Computed values

| Crystal | Space group | System | Functional | Remark | Mean density of states in a window of roughly ±0.4 eV centred on EF [states/eV per atom] |
|---|---|---|---|---|---|
| Ti2WAl | Fm-3m | W_{Al}[0] center, 32 atoms/cell | PBEsol | doubtful: the average over energy may be far from the value at the Fermi level itself, and can even change the other way | 0.810 |
| Nb5Se4 | I4/m | Y substituting for Nb (7-fold site), 1 in 15 | r²SCAN+SOC | - | 0.491 |